First-principles data

Within transition-state theory on r2SCAN+rVV10 (no better than guessing on published processes), the initial uptake of tetrakis(tert-butoxo)hafnium after the inhibitor acetylacetone (enol) (100 Pa; a layer with a one-molecule gap in each cell wherever it stays) on bare Ru(0001) versus amorphous HfO2 with 6.7 OH per nm² (precursor at 10 Pa) (remark: this method missed its lab check on sticking probabilities; first steps on ideal surfaces, not a film's selectivity; one patch of a glass that a learned potential made; this approach missed its lab check on selectivity; uptake on HfO2 is rough; uptake on Ru(0001) may be too high) is found to have a log10 of the uptake rate on Ru(0001) over that on HfO2 (250 °C) of 18.8 and a log10 of the uptake rate on Ru(0001) over that on HfO2 (350 °C) of 16.2.